DFT results

At the r2SCAN+rVV10 level, the barium calcium antimonide Ba2CaSb2 in Ibam, No. 72 shows a distance to the next valence band of 0.33 eV.